First-principles data

We ran r2SCAN meta-GGA on the (010) surface of Co2Pt4CuAl (Cm) (6.8 Å film) and found that its γ_surf is 1.89 J m⁻².

When CaLaAuZn (F-43m) is calculated with PET-OMAD-S (machine-learned potential) (remark: without LO-TO splitting), the highest phonon wavenumber at q = 0 (without LO–TO splitting) is 170 1/cm.

When In5Bi (R32) is calculated with DFT (PBEsol), the cell parameter a is 5.709 Å and the c-axis length is 17.04 Å.

When a (010)-oriented surface of Pd13Si2 (P-1) (12.0 Å thin film) is calculated with MACE-MPA-0 (machine-learned potential), the γ_surf is 1.42 J m⁻².

We ran DFT (PBEsol) on CrFeCoGa (F-43m) and found that its average DOS within approximately ±0.2 eV of the Fermi level is 1.028 states/eV per atom, its average band velocity magnitude at E_F is 1.002 10⁵ m/s, its spin polarization around the Fermi energy is 94.82 %, its isotropic shear modulus μ (Hill approximation) is 62.87 GPa, its Young's modulus E in the Hill approximation is 172.4 GPa and its elastic constant C11 is 250.8 GPa.

We ran HSE06 hybrid DFT on a (010)-oriented surface of Pd5Au2Zn2 (C2/m) (4.0 Å thin film) and found that its work function is 4.97 eV.

When EuHg3 (P6_3/mmc) is calculated with PET-OMat-S (machine-learned potential) (remark: not the ground state), the lowest zone-centre optic mode frequency (negative when imaginary) is 18.87 1/cm.

When a (11-20)-oriented surface of HgGaSbTe (R3m) (6.6 Å thin film) is calculated with MS0, the calculated bandgap energy is 0.36 eV.